At the PET-OMat-S (machine-learned potential) level, CuAu7Ag2 intermetallic (C2) shows a shear modulus (Hill average) of 17.25 GPa, a Young's modulus (Hill average) of 49.43 GPa, a highest zone-centre vibration of the computed cell of 158.2 cm⁻¹, an energy of mixing from Au4Ag and Cu4Ag in the Immm structure of -10.83 meV/atom, a Poisson's ratio (Hill average) of 0.433 and a longitudinal speed of sound in a polycrystal of 3.026 km/s. According to PET-OMat-S (machine-learned potential), Ga2AlPAs2 (P3m1) has a shear modulus (Hill average) of 41.42 GPa, a Young's modulus (Hill average) of 102.9 GPa, an elastic constant C11 of 129.7 GPa, an elastic constant C12 of 39.40 GPa, an elastic constant C13 of 30.55 GPa and an elastic constant C33 of 137.9 GPa. At the PBEsol level, GaAl3N3P (Amm2) shows a shear modulus (Hill average) of 79.81 GPa, a Young's modulus (Hill average) of 203.2 GPa, a Poisson's ratio (Hill average) of 0.273, a Vickers hardness (empirical estimate) of 12.05 GPa, a longitudinal speed of sound in a polycrystal of 8.380 km/s and a transverse speed of sound in a polycrystal of 4.682 km/s. According to PET-OMAD-S (machine-learned potential), HfWN2 (hafnium tungsten nitride) (P-6m2) has a shear modulus (Hill average) of 77.70 GPa, a Young's modulus (Hill average) of 211.6 GPa, an elastic constant C11 of 366.6 GPa, an elastic constant C12 of 255.1 GPa, an elastic constant C13 of 118.1 GPa and an elastic constant C33 of 587.1 GPa. At the PET-OMat-S (machine-learned potential) level, AlY4Ga3 intermetallic (P4/mmm) shows a shear modulus (Hill average) of 27.64 GPa, a Young's modulus (Hill average) of 72.62 GPa, an elastic constant C11 of 125.3 GPa, an elastic constant C12 of 10.06 GPa, an elastic constant C13 of 59.30 GPa and an elastic constant C33 of 76.26 GPa. According to MACE-MPA-0 (machine-learned potential), KZn2AlO4 (potassium zinc aluminum oxide) (I-42m) has a shear modulus (Hill average) of 39.70 GPa, a Young's modulus (Hill average) of 104.2 GPa, an elastic constant C11 of 189.2 GPa, an elastic constant C12 of 97.52 GPa, an elastic constant C13 of 79.24 GPa and an elastic constant C33 of 77.87 GPa. According to PET-MAD-S 1.6+D3(BJ) (machine-learned potential), In3GaAl2N6 (P3m1) has a shear modulus (Hill average) of 78.64 GPa, a Young's modulus (Hill average) of 204.5 GPa, an elastic constant C11 of 278.8 GPa, an elastic constant C12 of 118.2 GPa, an elastic constant C13 of 100.3 GPa and an elastic constant C33 of 343.6 GPa. According to SevenNet-0 (machine-learned potential), PtNiGeSi (Pmc21) has a shear modulus (Hill average) of 32.75 GPa, a Young's modulus (Hill average) of 91.27 GPa, a Poisson's ratio (Hill average) of 0.393, a longitudinal speed of sound in a polycrystal of 4.282 km/s, a transverse speed of sound in a polycrystal of 1.796 km/s and an elastic Debye temperature of 248.0 K. At the MACE-MPA-0 (machine-learned potential) level, Y2ScInO (yttrium scandium indium oxide) (P4/mmm) shows a shear modulus (Hill average) of 51.18 GPa, a Young's modulus (Hill average) of 125.7 GPa, an elastic constant C11 of 132.8 GPa, an elastic constant C12 of 32.53 GPa, an elastic constant C13 of 57.63 GPa and an elastic constant C33 of 137.2 GPa. At the MACE-MPA-0 (machine-learned potential) level, Zn5S4Te (P3m1) shows a shear modulus (Hill average) of 25.54 GPa, a Young's modulus (Hill average) of 67.08 GPa, an elastic constant C11 of 94.17 GPa, an elastic constant C12 of 45.19 GPa, an elastic constant C13 of 35.60 GPa and an elastic constant C33 of 118.6 GPa. According to PET-MAD-S 1.6 (machine-learned potential), In2GaSbAs2 (I-4m2) has a shear modulus (Hill average) of 27.08 GPa, a Young's modulus (Hill average) of 69.38 GPa, an elastic constant C11 of 92.17 GPa, an elastic constant C12 of 24.28 GPa, an elastic constant C13 of 40.39 GPa and an elastic constant C33 of 80.25 GPa. At the MACE-MPA-0 (machine-learned potential) level, Ag2AuIn intermetallic (P4/mmm) shows a shear modulus (Hill average) of 18.43 GPa, a Young's modulus (Hill average) of 51.46 GPa, an elastic constant C11 of 99.97 GPa, an elastic constant C12 of 81.92 GPa, an elastic constant C13 of 70.09 GPa and an elastic constant C33 of 100.5 GPa.